DFT results

Within DFT-r2SCAN, NaCuAl₂Te₄ [I4̄2m] is found to have an ion-clamped dielectric constant (r²SCAN) of 6.79.
CuBe₂GaTe₄ [I4̄] was studied in DFT-r2SCAN, where its ion-clamped dielectric constant (r²SCAN) equals 8.65.
La₂O₂(O₂) [C2/m] was studied in DFT-r2SCAN, where its ion-clamped dielectric constant (r²SCAN) equals 4.09.
Within DFT-r2SCAN, Zn4B6O13 [I-43m] is found to have an ion-clamped dielectric constant (r²SCAN) of 3.11.
Within DFT-r2SCAN, GaAl3N4 [P-43m] is found to have an ion-clamped dielectric constant (r²SCAN) of 4.53.
Within DFT-r2SCAN, NH₄In₄IBr₄ [Cm] is found to have an ion-clamped dielectric constant (r²SCAN) of 6.03.
Within DFT-r2SCAN, α-Na₂MoO₄ is found to have an ion-clamped dielectric constant (r²SCAN) of 2.81.
GaAs was studied in DFT-r2SCAN, where its ion-clamped dielectric constant (r²SCAN) equals 11.63. Experiment gives it an electronic permittivity of 10.86 (cubic).
MgBeGeSiN₄ [Pc] was studied in DFT-r2SCAN, where its ion-clamped dielectric constant (r²SCAN) equals 4.51.
Within DFT-r2SCAN, Sr₆Sn₂NF [Fm3̄m] is found to have an ion-clamped dielectric constant (r²SCAN) of 17.65.
Within DFT-r2SCAN, AlBr [Cmcm] is found to have an ion-clamped dielectric constant (r²SCAN) of 5.50.
Within DFT-r2SCAN, PtS₂ [R3̄m] is found to have an ion-clamped dielectric constant (r²SCAN) of 11.13.
Within DFT-r2SCAN, ZrCoBi [F4̄3m] is found to have an ion-clamped dielectric constant (r²SCAN) of 18.64.
Within DFT-r2SCAN, CdIr₂Se₄ [P3̄m1] is found to have an ion-clamped dielectric constant (r²SCAN) of 22.83.
Within DFT-r2SCAN, RbSnBi [P6₃mc] is found to have an ion-clamped dielectric constant (r²SCAN) of 14.38.
Mg4Ti3O10 [P-1] was studied in DFT-r2SCAN, where its ion-clamped dielectric constant (r²SCAN) equals 4.22.
Within DFT-r2SCAN, wurtzite LiF [P63mc] is found to have an ion-clamped dielectric constant (r²SCAN) of 1.83. In the lab, LiF (cubic, Fm-3m) shows an electronic permittivity of 1.9.
chalcopyrite MgSiN₂ [I4̄2d] was studied in DFT-r2SCAN, where its ion-clamped dielectric constant (r²SCAN) equals 4.15.
Within DFT-r2SCAN, MgAlAsSe [R3m] is found to have an ion-clamped dielectric constant (r²SCAN) of 6.17.
CdO₂ [P4₂/mnm] was studied in DFT-r2SCAN, where its ion-clamped dielectric constant (r²SCAN) equals 4.16.
Within DFT-r2SCAN, BaMg(TeO₃)₂ [R3̄] is found to have an ion-clamped dielectric constant (r²SCAN) of 3.58.
Within DFT-r2SCAN, La₂HgO₄ [P3̄m1] is found to have an ion-clamped dielectric constant (r²SCAN) of 4.10.
Within DFT-r2SCAN, CoAl(BO₃)₂ [R32] is found to have an ion-clamped dielectric constant (r²SCAN) of 4.50.
Within DFT-r2SCAN, CuZn₂GaS₄ [I4̄2m] is found to have an ion-clamped dielectric constant (r²SCAN) of 6.29.
Within DFT-r2SCAN, SnBrF [P2₁2₁2₁] is found to have an ion-clamped dielectric constant (r²SCAN) of 4.02.
Within DFT-r2SCAN, RbY₂BiAl₂Ti₂O₁₂ [Cm] is found to have an ion-clamped dielectric constant (r²SCAN) of 5.03.
RbTaS2 [P63/mmc] was studied in DFT-r2SCAN, where its ion-clamped dielectric constant (r²SCAN) equals 10.07.
SrAs2O6 [P-31m] was studied in DFT-r2SCAN, where its ion-clamped dielectric constant (r²SCAN) equals 3.26.
Within DFT-r2SCAN, AgC₂N₃ [P2₁/m] is found to have an ion-clamped dielectric constant (r²SCAN) of 3.85.
Within DFT-r2SCAN, TiSnF₆ [P1] is found to have an ion-clamped dielectric constant (r²SCAN) of 2.96.
Al4SiO8 [C2/m] was studied in DFT-r2SCAN, where its ion-clamped dielectric constant (r²SCAN) equals 2.91.
Within DFT-r2SCAN, ordered Mg₀.₅Hg₀.₅O [R3̄m] is found to have an ion-clamped dielectric constant (r²SCAN) of 4.89.